Computed values

Crystal  System  Method  Remark  Result
clean W(110)  reaction AlMe2(OiPr) → AlMe(OiPr)* + Me* (AlMe2(OiPr) = isopropoxodimethylaluminium) at a full inhibitor layer of bis(dimethylamino)dimethylsilane (bound by SiMe2(NMe2)2 → SiC4H12N* + C2H6N*; 1.3 per nm²), cell footprint 1.48 nm², gas pressure set to 10 Pa  transition-state theory on rev-vdW-DF2//r2SCAN+rVV10  not checked against measurements; from a constrained structure, not a true saddle; other bonds change too; the inhibitors move aside, over an unknown barrier; the top may be a constrained point on the way into the layer; with estimated vibrations  log10(net TOF / s⁻¹) at 150 °C, without competing reactions -16.1; log10(net TOF / s⁻¹) at 250 °C, without competing reactions -13.5; log10(net TOF / s⁻¹) at 350 °C, without competing reactions -11.7
clean Mo(110)  reaction Ru(tmm)(CO)3 → Ru(tmm)(CO)2* + CO* (Ru(tmm)(CO)3 = tricarbonyl(trimethylenemethane)ruthenium) at a full inhibitor layer of acetylacetone (enol) (bound by Hacac → C5H7O2* + ½ H2; 3.3 per nm²), less one molecule per cell,, cell footprint 1.54 nm², gas pressure set to 10 Pa  transition-state theory on r2SCAN+rVV10  not checked against measurements; from a constrained structure, not a true saddle; the product can fall back, so it assumes a further step that takes 1 s; the top may be a constrained point on the way into the layer; with estimated vibrations  log10(net TOF / s⁻¹) at 150 °C, without competing reactions 0.1; log10(net TOF / s⁻¹) at 250 °C, without competing reactions -0.7; log10(net TOF / s⁻¹) at 350 °C, without competing reactions -2.8
amorphous SiO$_{2}$ with 4.1 OH/nm²  reaction O-H* + WCl5 → O-WCl4* + HCl at a full inhibitor layer of bis(dimethylamino)dimethylsilane (bound by SiMe2(NMe2)2 + H* → SiC4H12N* + C2H7N; 2.1 per nm²), cell footprint 1.45 nm², gas pressure set to 10 Pa  transition-state theory on HSE06-D3(BJ)//r2SCAN+rVV10  not checked against measurements; an unconfirmed saddle; one patch of a glass that a learned potential made; the slab has a lower form; with estimated vibrations  log10(net TOF / s⁻¹) at 250 °C, without competing reactions -1.3; log10(net TOF / s⁻¹) at 400 °C, without competing reactions -1.0; log10(net TOF / s⁻¹) at 550 °C, without competing reactions -0.8
amorphous HfO$_{2}$ with 6.7 OH/nm²  reaction [C4H4N]* + HfCp(NMe2)3 → NMe2* + [C4H4N]Hf(C5H5)(NMe2)2 (HfCp(NMe2)3 = (cyclopentadienyl)tris(dimethylamido)hafnium) at a full inhibitor layer of pyrrole (bound by pyrrole + OH* → C4H4N* + H2O; 3.3 per nm²), cell footprint 1.19 nm², gas pressure set to 10 Pa  transition-state theory on ωB97M-V//r2SCAN+rVV10  not checked against measurements; an unconfirmed saddle; one patch of a glass that a learned potential made; with estimated vibrations  log10(net TOF / s⁻¹) at 150 °C, without competing reactions -7.3; log10(net TOF / s⁻¹) at 250 °C, without competing reactions -7.0; log10(net TOF / s⁻¹) at 350 °C, without competing reactions -6.8
amorphous TiO2 with 4.1 OH per nm²  reaction O-H* + MoO2Cl2 → O-MoO2Cl* + HCl at a full inhibitor layer of 3-hexyne (bound by hexyne + H* → C6H11*; 2.7 per nm²), less one molecule per cell,, 1.46 nm² cell, gas at 10 Pa  transition-state theory on rev-vdW-DF2//r2SCAN+rVV10  not checked against measurements; an unconfirmed saddle; one patch of a glass that a learned potential made; the separated products may be too high; with estimated vibrations  log10(net TOF / s⁻¹) at 250 °C, without competing reactions 4.2; log10(net TOF / s⁻¹) at 400 °C, without competing reactions 4.0; log10(net TOF / s⁻¹) at 550 °C, without competing reactions 3.6
amorphous Si$_{3}$N$_{4}$, surface groups: 4.3 NH$_{2}$/nm² + 4.3 NH/nm²  reaction NH2* + aniline → NHPh* + NH3, cell footprint 1.16 nm², gas pressure set to 10 Pa  transition-state theory on rev-vdW-DF2//r2SCAN+rVV10  this method missed its lab check on sticking probabilities; its edge-sharing tetrahedra may be unusually reactive; one patch of a glass that a learned potential made; the adsorbed and transition states count from slightly different forms of the surface; the slab has a lower form; with estimated vibrations  log10(net TOF / s⁻¹) at 150 °C, without competing reactions -12.6; log10(net TOF / s⁻¹) at 250 °C, without competing reactions -10.4; log10(net TOF / s⁻¹) at 350 °C, without competing reactions -9.0; log10(net TOF / s⁻¹) at 450 °C, without competing reactions -7.9
amorphous WO$_{3}$ slab with a surface OH density of 4.1 per nm², modeling the native oxide on tungsten  reaction O-H* + HfCl4 → O-HfCl3* + HCl at a full inhibitor layer of (dimethylamino)trimethylsilane (bound by SiMe3(NMe2) + H* → SiC3H9* + C2H7N; 2.7 per nm²), cell footprint 1.46 nm², gas pressure set to 10 Pa  transition-state theory on optB88-vdW//r2SCAN+rVV10  not checked against measurements; from a constrained structure, not a true saddle; one patch of a glass that a learned potential made; the true top may be higher; with estimated vibrations  log10(net TOF / s⁻¹) at 150 °C, without competing reactions -16.0; log10(net TOF / s⁻¹) at 250 °C, without competing reactions -13.1; log10(net TOF / s⁻¹) at 350 °C, without competing reactions -11.1
amorphous Al$_{2}$O$_{3}$ with 7.2 OH/nm²  reaction [C5HF6O2]* + MoCl5 → Cl* + [C5HF6O2]MoCl4 at a full inhibitor layer of hexafluoroacetylacetone (enol) (bound by Hhfac + OH* → C5HO2F6* + H2O; 2.7 per nm²), less one molecule per cell,, cell footprint 1.11 nm², gas pressure set to 10 Pa  transition-state theory on optB88-vdW//r2SCAN+rVV10  not checked against measurements; from a constrained structure, not a true saddle; one patch of a glass that a learned potential made; the separated products may be too high; the slab has a lower form; the true top may be higher; with estimated vibrations  log10(net TOF / s⁻¹) at 250 °C, without competing reactions -5.1; log10(net TOF / s⁻¹) at 400 °C, without competing reactions -4.2; log10(net TOF / s⁻¹) at 550 °C, without competing reactions -3.6
OH/H-terminated Si(100)-(2×1) (one of each per dimer, all OH on the same side of the dimer row)  reaction O-H* + MoO2Cl2 → O-MoOCl2(OH)*, cell footprint 1.18 nm², gas pressure set to 10 Pa  transition-state theory on r2SCAN+rVV10  this method missed its lab check on sticking probabilities; a higher saddle may lie on the way; an unconfirmed saddle; from a constrained structure, not a true saddle; the product can fall back, so it assumes a further step that takes 1 s; with estimated vibrations  log10(net TOF / s⁻¹) at 150 °C, without competing reactions -3.2; log10(net TOF / s⁻¹) at 250 °C, without competing reactions -5.2; log10(net TOF / s⁻¹) at 350 °C, without competing reactions -6.7; log10(net TOF / s⁻¹) at 450 °C, without competing reactions -7.7
clean Ru(0001)  reaction iPrOH → C3H7O* + H* (by C-H scission; iPrOH = isopropanol), cell footprint 1.01 nm², gas pressure set to 10 Pa  transition-state theory on optB88-vdW//r2SCAN+rVV10  r2SCAN+rVV10 missed its lab check on sticking probabilities; assumes that the H is carried off  log10(net TOF / s⁻¹) at 150 °C, without competing reactions 3.1; log10(net TOF / s⁻¹) at 250 °C, without competing reactions 2.4; log10(net TOF / s⁻¹) at 350 °C, without competing reactions 2.0; log10(net TOF / s⁻¹) at 450 °C, without competing reactions 1.7
bare cubic TaN(100), distorted  reaction Ru(dmpd)2 → C14H21Ru* + H* (by C-H scission, on the surface's metal atoms; Ru(dmpd)2 = bis(2,4-dimethylpentadienyl)ruthenium), cell footprint 1.54 nm², gas pressure set to 10 Pa  transition-state theory on rev-vdW-DF2//r2SCAN+rVV10  this method missed its lab check on sticking probabilities; includes a rearrangement of the surface; its electronic state is in doubt; other bonds change too; the adsorbed molecule has a nearly broken bond; the ideal slab's distortion is peculiar to this cell  log10(net TOF / s⁻¹) at 150 °C, without competing reactions 4.2; log10(net TOF / s⁻¹) at 250 °C, without competing reactions 4.1; log10(net TOF / s⁻¹) at 350 °C, without competing reactions 4.1; log10(net TOF / s⁻¹) at 450 °C, without competing reactions 4.1
bare TiN(100)  reaction [C5H4N]* + MoO2Cl2 → Cl* + [C5H4N]MoO2Cl* at a full inhibitor layer of pyridine (bound by pyridine → C5H4N* + ½ H2; 4.5 per nm²), less one molecule per cell,, 1.78 nm² cell, gas at 10 Pa  transition-state theory on optB88-vdW//r2SCAN+rVV10  not checked against measurements; from a constrained structure, not a true saddle; in the adsorbed product the ligand only bridges to the surface; the adsorbed precursor is ionized, so this holds only at about one per cell; the product can fall back, so it assumes a further step that takes 1 s; the top may be a constrained point on the way into the layer; with estimated vibrations  log10(net TOF / s⁻¹) at 250 °C, without competing reactions -6.9; log10(net TOF / s⁻¹) at 400 °C, without competing reactions -8.5; log10(net TOF / s⁻¹) at 550 °C, without competing reactions -9.5
clean Cu(111)  reaction Hf(NEtMe)4 → C12H31HfN4* + H* (by C-H scission; Hf(NEtMe)4 = tetrakis(ethylmethylamido)hafnium) at a full inhibitor layer of 3-hexyne (bound by hexyne → C6H9* + ½ H2; 2.7 per nm²), cell footprint 1.48 nm², gas pressure set to 10 Pa  transition-state theory on r2SCAN+rVV10  not checked against measurements; a product has no bond to the surface, and might desorb; an unconfirmed saddle; assumes that the H is carried off; the inhibitors move aside, over an unknown barrier; with estimated vibrations  log10(net TOF / s⁻¹) at 150 °C, without competing reactions -12.4; log10(net TOF / s⁻¹) at 250 °C, without competing reactions -10.9; log10(net TOF / s⁻¹) at 350 °C, without competing reactions -9.8